Simulation summary

formula, symmetry, system, theory, remark, γ_surf [J/m^2]
rhombohedral Ga5P2As3, No. 160, "(11-20) facet, 7.9 Å film", MACE-MPA-0 (machine-learned potential), -, 0.60
orthorhombic HgZnF4, No. 65, "(100) facet, 14.0 Å film", PET-MAD-S 1.6 (machine-learned potential), -, 0.37
rhombohedral WTi3C4, No. 166, "(11-20) facet, 7.6 Å film", PET-MAD-S 1.6 (machine-learned potential), -, 3.59
orthorhombic indium(I) iodide, No. 63, "(001) facet, 7.0 Å film", PET-OMAD-S (machine-learned potential), -, 0.19
orthorhombic TiIrSi2, No. 26, "(010) facet, 4.6 Å film", DFT (PBEsol), -, 1.71
monoclinic InAl4P3As2, No. 8, "(010) facet, 8.0 Å film", DFT (PBE), -, 0.71
orthorhombic Co2Cu2Al, No. 44, "(110) facet, 4.1 Å film", EAM (force field), -, 1.57
PtPdGe2, Pmn21, "(100) surface, 3.7 Å film", MACE-MPA-0 (machine-learned potential), -, 0.77
wurtzite indium nitride, No. 186, "(11-20) facet, 7.1 Å film", DFT (PBE), doubtful: it includes the strain energy of another functional's geometry, 1.29
trigonal B2NP, No. 156, "(11-20) facet, 7.2 Å film", DFT (PBE), -, -0.06
tetragonal Cu4Zn, No. 87, "(110) facet, 4.1 Å film", RPBE, doubtful: it includes the strain energy of another functional's geometry, 1.35
orthorhombic In2Ga2AlP5, No. 44, "(010) facet, 6.0 Å film", DFT-LDA, doubtful: it includes the strain energy of another functional's geometry, 0.96